- ordered AlAs$_{0.8}$Sb$_{0.2}$(11$\bar{2}$0) slab (space group R3m, no. 160), 4.1 Å film: PET-OMAD-S (machine-learned potential) γ$_{surf}$ 0.6 J m-2
- TlBiTe$_2$ (thallium bismuth telluride) (space group R$\bar{3}$m, no. 166), (11$\bar{2}$0) face, 11.2 Å film: PET-OMat-S (machine-learned potential) γ$_{surf}$ 0.3 J m-2
- ZnSiN$_2$ (zinc silicon nitride) (space group R3m, no. 160), (11$\bar{2}$0) face, 6.2 Å film: SevenNet-0 (machine-learned potential) γ$_{surf}$ 1.0 J m-2
- SiC (silicon carbide) (space group P6$_3$/mmc, no. 194), (10$\bar{1}$0) face, 9.9 Å film: LDA γ$_{surf}$ 3.6 J m-2; vs measured: SiC (phase not stated): mean surface energy = 2.8 J/m² (ceramic)
- Cs$_2$MoTlF$_6$(110) slab (space group Fm$\bar{3}$m, no. 225), 6.8 Å film: r²SCAN+D3(BJ) (remark: doubtful: it includes the strain energy of another functional's geometry) γ$_{surf}$ 0.3 J m-2
- Ta$_2$Mo$_2$CN(100) slab (space group I$\bar{4}$m2, no. 119), 8.7 Å film: GGA-PBEsol γ$_{surf}$ 2.4 J m-2
- hexagonal sodium bismuthide(10$\bar{1}$0) slab (space group P6$_3$/mmc, no. 194), 9.4 Å film: PET-OMAD-S (machine-learned potential) γ$_{surf}$ 0.6 J m-2
- ordered Hf$_{0.5}$Ti$_{0.5}$O$_2$(001) slab (space group P2$_1$, no. 4), 15.1 Å film: MACE-MPA-0 (machine-learned potential) γ$_{surf}$ 2.3 J m-2
- ordered Mg$_{0.5}$Zn$_{0.5}$O(010) slab (space group Cmmm, no. 65), 11.6 Å film: MACE-MPA-0 (machine-learned potential) γ$_{surf}$ 2.9 J m-2
- wurtzite cadmium telluride(10$\bar{1}$0) slab (space group P6$_3$mc, no. 186), 4.0 Å film: LDA (remark: doubtful: it includes the strain energy of another functional's geometry) γ$_{surf}$ 0.3 J m-2
- MnSe (manganese selenide) (space group P6$_3$/mmc, no. 194), (10$\bar{1}$0) face, 6.5 Å film: MACE-MPA-0 (machine-learned potential) (remark: not the ground state) γ$_{surf}$ 0.4 J m-2
- NiAl4 (space group I4/m), (110) surface, 4.3 Å film: MEAM (force field) γ$_{surf}$ 1.2 J m-2
- RuPt$_4$(001) slab (space group Immm, no. 71), 6.9 Å film: GGA-PBEsol γ$_{surf}$ 2.1 J m-2
- HfZrTiN$_3$(010) slab (space group Imm2, no. 44), 6.7 Å film: r²SCAN (remark: doubtful: it includes the strain energy of another functional's geometry) γ$_{surf}$ 1.5 J m-2
- GaSc$_2$N$_3$(10$\bar{1}$0) slab (space group P$\bar{3}$m1, no. 164), 10.9 Å film: GGA-PBEsol (remark: doubtful: it includes the strain energy of another functional's geometry) γ$_{surf}$ 2.8 J m-2
- NiAs-type SnCu(10$\bar{1}$0) slab, 14.6 Å film: rev-vdW-DF2 (remark: doubtful: it includes the strain energy of another functional's geometry) γ$_{surf}$ 0.9 J m-2
- L21 VMn$_2$Al(110) slab, 8.1 Å film: r²SCAN (remark: doubtful: it includes the strain energy of another functional's geometry) γ$_{surf}$ 2.0 J m-2
- HfTa$_2$O$_6$(10$\bar{1}$0) slab (space group P$\bar{3}$m1, no. 164), 9.4 Å film: r²SCAN (remark: doubtful: it includes the strain energy of another functional's geometry) γ$_{surf}$ 0.9 J m-2
- Zr$_2$Ta$_3$(0001) slab (space group R$\bar{3}$m, no. 166), 14.6 Å film: RPBE (remark: doubtful: it includes the strain energy of another functional's geometry) γ$_{surf}$ 1.6 J m-2
- CeMn2Ge2(100) (space group I4/mmm), 3.9 Å thin film: PET-OMat-S (machine-learned potential) γ$_{surf}$ 1.5 J m-2
- NiSn (space group Pnma), (110) surface, 9.6 Å film: r²SCAN+rVV10 γ$_{surf}$ 1.7 J m-2
- GeSnPCl(11$\bar{2}$0) slab (space group R3m, no. 160), 5.9 Å film: GGA-PBE (remark: doubtful: it includes the strain energy of another functional's geometry) γ$_{surf}$ 0.3 J m-2
- TiSiGe(110) slab (space group F222, no. 22), 6.3 Å film: CHGNet 0.3.0 (machine-learned potential) γ$_{surf}$ 0.7 J m-2
- In$_2$BAlN$_4$(100) slab (space group I$\bar{4}$, no. 82), 6.8 Å film: PET-MAD-S 1.6+D3(BJ) (machine-learned potential) γ$_{surf}$ 2.8 J m-2